Computed values

| Compound | Space group | System | Method | Remark | Result |
|---|---|---|---|---|---|
| AlRu | Pm-3m | platinum-on-aluminum substitution, Δμ_i ≤ 0 and vacancy E_f ≥ 0 as the only bounds on the rich limits, no limits from other compounds | optB86b-vdW on r2SCAN geometries | not checked against measurements | E_sol(Pt), Ru-rich, μ_Pt = E_bulk(Pt) 0.52 eV; E_sol(Pt), Al-rich, μ_Pt = E_bulk(Pt) 1.78 eV |
| pristine NiAl (110) facet | - | C atom (in C2H6ClSi; bonded to 3 H and Si; one of 2 alike) of reacted SiMe2Cl2 (split into C2H6ClSi (on Al and Ni) and Cl (on Al and Ni)), areal coverage of 1.08 per square nanometer | r2SCAN+rVV10 | other products may be lower | C-H bond distance 1.09 Å; C-Si bond distance 1.88 Å; height above the topmost non-hydrogen atom of the adsorbate-free surface 3.2 Å |